orthorhombic AlFeV in Imma / r²SCAN / G 98 GPa / modulus of elasticity 229 GPa